crystal; symmetry; system; method; result
Ti5FeSb6; P-3m1; (01-16) surface plane; r2SCAN; WF 4.19 eV
Cs2BaI4; C2; -; r2SCAN; bulk modulus B_0 12 GPa
V(AsO4)F; P212121; -; r2SCAN+U+rVV10; atomic volume 13.4 Å^3/atom
Sr2TiSiO6; C2; -; r2SCAN; magnetization M 0.00 μB per atom
GeMo2N4; Pnnm; -; r2SCAN; atomic volume 10.5 Å^3/atom
Co2Ge3S8; P-4; -; HSE06; calculated direct gap E_g^dir 2.75 eV
Li3CaV3O3H9F23; P3; start: r²SCAN; G₀W₀@r2SCAN; "G0W0-corrected r2SCAN minimum direct band gap 8.50 eV; E_g,dir − E_g (G0W0 on r2SCAN) 0.00 eV"
3R-gallium monoselenide; -; -; vdW-DF-cx; magnetization M 0.00 μB per atom